DFT results

OH-terminated α-cristobalite SiO2(101) with 4.9 single Si-OH groups per nm², band of the O-H stretch of weakly hydrogen-bonded OH bonded to Si (the lower in wavenumber of 2 such; 4 modes per cell) at the reacting site before the step O-H* + MoOCl4 → O-MoOCl3* + HCl, simulation cell of 1.6 nm²
functional: rev-vdW-DF2
remark: such values missed their lab check in r2SCAN+rVV10
mean harmonic wavenumber weighted by IR intensity: 3538 cm^-1